Computed values

Crystal  Symmetry  Case  Theory  Remark  Result
antipolar orthorhombic ZrO₂ (space group Pbca) in which lanthanum substitutes for 3.12% of the cations and hydrogen for 1.56% of the anions  -  stress-free, one quasi-random Zr31LaO63H cell  HSE06 on r2SCAN+rVV10 geometries  not checked against measurements  ΔE relative to the polar Pca2_1 phase -4.4 meV per formula unit
bare monoclinic ZrO2(-111)  -  surface Zr atom (bonded to 6 O, and to O of the adsorbate; 1.4 Å below the adsorbate-free surface's top heavy atom; one of 2 alike) beside intact adsorbed O3, coverage 0.75 per nm²  PBEsol ΔSCF on r2SCAN+rVV10 geometries  its lab check passed, but had no case like this; its calibration, in a metal, may not carry over; less sure for a transition metal in a compound  Zr 3d5/2 binding energy (referenced to the vacuum level of the adsorbate-free surface, calibrated to one measured line) 186.39 eV
amorphous indium gallium oxide with an atomic In:Ga ratio of 1:2  -  O atom (bonded to 2 Ga at 1.83 Å), defect-free, quenched sample 7  r2SCAN  such values missed their lab check; a learned potential made the glass  C_Q(¹⁷O) 4.77 MHz; asymmetry parameter of the nuclear quadrupole interaction 0.80
corundum (Al₂O₃)  -  lanthanum on the aluminum site complexed with germanium on the aluminum site, charge 0, spin 1/2, about C1 symmetry, nucleus: O with 3 Al at 1.82 to 1.97 Å and 1 Ge at 1.96 Å, 1.96 Å from the atom with the most spin  r2SCAN on HSE06 geometries  this charge is never the stable one; in a test radical the isotropic part was over 25% off the all-electron value  isotropic hyperfine interaction with the oxygen-17 nucleus -117 MHz; anisotropic part b of the ¹⁷O hyperfine interaction (A∥ = a_iso + 2b) -19.1 MHz
amorphous gallium zinc oxide with an atomic Ga:Zn ratio of 1:5  -  H atom (of a hydroxyl; nearest O at 0.974 and 2.10 Å; its O has Zn at 2.16 Å (which has 4 O), Zn at 2.19 Å (4 O), Zn at 2.19 Å (4 O)) at interstitial H (charge -1; as a hydroxyl; nearest metals Zn at 2.3 Å, Zn at 2.5 Å, Zn at 2.8 Å, Zn at 3.0 Å and Zn at 3.4 Å)  HSE06 on r2SCAN geometries  such values missed their lab check, which had only other elements; a learned potential made the glass; metals trap two of the electrons, and in HSE06 such forms are almost never as stable as charge +1; includes a lasting rearrangement of the glass  C_Q(²H) 0.280 MHz; asymmetry parameter of the nuclear quadrupole interaction 0.03
Ge(110), with one F on each top Ge atom  -  etch step (*Ge)(*GeF)2GeF + H2O(g) → (*Ge)(*GeF)GeF(OH) + *GeHF (H2O breaking the Ge-Ge chain bond), 1.36 nm² cell  transition-state theory on HSE06-D3(BJ)//r2SCAN+rVV10 with a ωB97M-V cluster correction  r2SCAN+rVV10 missed its lab check on barriers  log₁₀[r(1 Torr, 25 °C)/s⁻¹] for reaction from the gas phase (r per free site) -20.8; log₁₀[r(1 Torr, 250 °C)/s⁻¹] for reaction from the gas phase (r per free site) -11.2; log₁₀[r(1 Torr, 600 °C)/s⁻¹] for reaction from the gas phase (r per free site) -6.0; log10 of the forward rate constant (s⁻¹) at 25 °C, starting from the adsorbed reactant -17.4; log10 of the forward rate constant (s⁻¹) at 250 °C, starting from the adsorbed reactant -4.7; log10 of the forward rate constant (s⁻¹) at 600 °C, starting from the adsorbed reactant 2.0
rutile-structured SnO₂(110) after surface fluorination to 9.3 F/nm²  -  reaction Sn(tfac)3* + F* + Htfac(g) → Sn(tfac)4* + HF(g) (tfac = trifluoroacetylacetonate) at a top Sn atom (originally bonded to 5 O and 1 F), 1.29 nm² cell  rev-vdW-DF2//r2SCAN+rVV10  not checked against measurements; a state may be metastable; crowded by its periodic images; sensitive to the slab's thickness; the last uptake includes an O atom's return to its site  ΔE_rxn for the ligand-uptake step 0.98 eV
amorphous In₂O₃ (a-In₂O₃)  -  In atom (with a share of the trapped electrons; neighbours O at 2.06, 2.15, 2.28 and 2.52 Å; nearest metal In at 2.83 Å; 3.98 Å from the defect) at interstitial H (charge -1; as a hydroxyl; nearest metals In at 2.6 Å, In at 2.7 Å, In at 2.9 Å, In at 3.2 Å and In at 3.2 Å)  r2SCAN  not checked against measurements; a learned potential made the glass; metals trap two of the electrons, and in HSE06 such forms are almost never as stable as charge +1; includes a lasting rearrangement of the glass; without the cell's charged background, about 0.2 eV higher per unit of positive charge; with the core hole its sign may differ  initial-state In 1s core-level shift (CLS) from the mean In binding energy in the defect-free film 0.46 eV; initial-state In 1s core-level binding energy shift relative to the same atom in the defect-free structure 0.35 eV
α-cristobalite SiO2(101) with 4.9 single silanols per nm²  -  Cl atom (in Cl3HOV; bonded to V; accepting 2 H bonds from O) of the adsorbed product of the step O-H* + VOCl3 → O-VCl3(OH)*, coverage 0.61 per nm²  r2SCAN ΔSCF on r2SCAN+rVV10 geometries  its lab check passed, but had no case like this; the product may have lower forms  Cl 2p3/2 binding energy (referenced to the vacuum level of the adsorbate-free surface, calibrated to one measured line) 203.84 eV
fluorinated monoclinic HfO2(001), with 7.6 bridging F per nm²  -  O atom (bonded to C, and to Hf of the surface) of intact adsorbed HCOOH, coverage 0.95 per nm²  r2SCAN ΔSCF on r2SCAN+rVV10 geometries  its lab check passed, but had no case like this; one of several forms of this termination; the surface is metastable, as it has a lower form  O 1s binding energy (referenced to the vacuum level of the adsorbate-free surface, calibrated to one measured line) 538.68 eV; E_B(O 1s) − E_B(substrate O 1s) 2.25 eV; initial-state contribution to the substrate-referenced oxygen 1s binding-energy shift 0.76 eV; final-state contribution to the O 1s core-level shift relative to the substrate peak 1.49 eV
amorphous In-Zn oxide (In:Zn = 2:1)  -  O atom (bonded to 2 In and 1 Zn; to 3 In and 1 Zn without the defect; 1.77 Å from the defect) at interstitial H (charge +1; as a hydroxyl; nearest metals Zn at 2.4 Å, In at 2.6 Å, In at 2.7 Å, In at 2.7 Å and Zn at 3.0 Å)  r2SCAN  not checked against measurements; a learned potential made the glass; includes a lasting rearrangement of the glass; without the cell's charged background, about 0.2 eV higher per unit of positive charge; with the core hole its sign may differ  initial-state O 1s core-level shift (CLS) from the mean O binding energy in the defect-free film -0.27 eV; initial-state O 1s core-level binding energy shift relative to the same atom in the defect-free structure -0.51 eV
2H-WSe₂ (space group P63/mmc) with P replacing 2.08% of the Se atoms (6.7×10²⁰ cm⁻³)  -  bulk layered crystal, periodic array of neutral dopants, at the undoped r2SCAN+rVV10 lattice, no spin-orbit coupling  LAK on r2SCAN+rVV10 geometries  the same calculation in HSE06 missed its lab check; the sampled k-points may miss some valleys  optical effective mass of the undoped host with the same number of holes in a jellium background 0.830 m0; bare plasma energy of the undoped host with the same number of holes in jellium 1.06 eV
TiSi₂  Fddd  S randomly substituted for Si, 2.9 per 100 lattice sites, or 4% of the Si sites  LDA on PBEsol geometries  -  N(E_F) 0.32 states/(eV atom)
amorphous indium zinc oxide with an atomic In:Zn ratio of 1:1  -  O atom (bonded to 2 In and 2 Zn; 3.19 Å from the defect) at an O vacancy with one H 2.2 Å away (charge -1; as H on metal; the missing O was bonded to 2 In and 1 Zn; the metals nearest to the vacant site are In at 1.6 Å, In at 1.8 Å, Zn at 2.3 Å, In at 3.2 Å and In at 3.3 Å)  LAK on r2SCAN geometries  such values missed their lab check; a learned potential made the glass; the structure isn't a minimum in HSE06; it may ionize in a larger cell; metals trap two of the electrons, and in HSE06 such forms are almost never as stable as charge +1; the sign means little, as η is near 1  C_Q(¹⁷O) -1.75 MHz
bare In0.5Ga0.5As(110)  -  surface Ga atom (bonded to 2 As, and to 2 F of the adsorbate; 0.2 Å below the adsorbate-free surface's top heavy atom) beside reacted ClF3 (split into Cl (on As and In), F (on Ga), F (on In) and F (on Ga and In)), coverage 0.69 per nm²  r2SCAN ΔSCF on r2SCAN+rVV10 geometries  its lab check passed, but had no case like this; the alloy is an ordered stand-in; other products may be lower  E_B(Ga 2p3/2) − E_B(substrate Ga 2p3/2) 0.05 eV; initial-state contribution to the substrate-referenced gallium 2p3/2 binding-energy shift -0.82 eV; final-state contribution to the Ga 2p3/2 core-level shift relative to the substrate peak 0.87 eV
hexagonal La₂O₃  -  nitrogen on the oxygen site complexed with hafnium on the lanthanum site, charge -2, on the O site with 4 La at 2.37 to 2.45 Å, atom: O with 1 Hf at 2.23 Å, 4 La at 2.75 to 2.80 Å and 2 O at 2.81 Å, 2.2 Å from the defect  PBEsol ΔSCF on r2SCAN geometries  such values missed their lab check  O 1s core-level shift relative to the same site in the perfect crystal -0.03 eV; O 1s BE shift referenced to the mean over O sites in the pristine host -0.29 eV
Ti-doped GaN (P63mc, 6.25% of Ga sites substituted, 2.7×10²¹ cm⁻³)  -  periodic array of neutral dopants, at the undoped r2SCAN lattice, site symmetry m, no spin-orbit coupling  TASK on r2SCAN geometries  not checked against measurements; another form is close in energy, and other methods may prefer it; dopant states pin the Fermi level, so the carrier count is an estimate  total moment μ_tot per dopant 0.95 μB; magnetic moment of the titanium atom 0.81 μB; spin magnetic moment on the atoms coordinating Ti -0.08 μB
reaction AlH2(Cp)* → AlH2* + (Cp)* on Al/Cu-terminated η2-CuAl(001) (axes b < c < a)  -  -  optB88-vdW//rev-vdW-DF2  this method puts whole depositions too far uphill  ΔE_r (each adsorbed species calculated separately) -0.15 eV
MgAl₂O₄ spinel  Fd3̄m  potassium on the magnesium site  DD-RSH-CAM  -  nearest-neighbour distance d_NN of K (neighbour: O), charge 0 2.13 Å; off-centre displacement of the K atom at charge 0 0.12 Å; nearest-neighbour distance d_NN of K (neighbour: O), charge -1 2.20 Å; off-centre displacement of the K atom at charge -1 0.01 Å
amorphous gallium zinc oxide with an atomic Ga:Zn ratio of 2:1  -  O atom (bonded to 2 Ga and 1 Zn; to 3 Ga without the defect; 3.86 Å from the defect) at interstitial H (charge -1; as a hydroxyl; nearest metals Ga at 2.3 Å, Zn at 2.5 Å, Ga at 2.7 Å, Zn at 2.8 Å and Ga at 2.9 Å)  LAK on r2SCAN geometries  such values missed their lab check; a learned potential made the glass; metals trap two of the electrons  C_Q(¹⁷O) 5.39 MHz
BaZrO₃ perovskite (2 Nb_Zr + 1 Ba vacancy per 8 f.u.)  -  lowest arrangement found, stress-free, space group R-3m  HSE06 on r2SCAN+rVV10 geometries  not checked against measurements  calculated E_gap 4.21 eV
TaSi₂  P6₂22  C40 structure, in tension along [10-10], other stresses relaxed  r2SCAN  not checked against measurements  critical engineering strain ε_c at peak tensile stress 15 %
a Si dangling bond (backed by three O) near the interface of SiO2 on Si(110)  -  4.3 Å into the amorphous SiO2 from interface 2, total charge 0, reaction: Si• + H2O → Si-OH + H  HSE06  one path at one site in one model; an end point may not be fully relaxed; the path dips below its start; not checked against measurements  E_IS relative to neutral DB + H₂O(g) 0.10 eV
rock-salt ZnO with 8.33% Y substitution and 4.17% compensating cation vacancies (both per cation site)  -  stress-free, one quasi-random Zn42Y4O48 cell  PBEsol  not checked against measurements  lattice parameter a 4.317 Å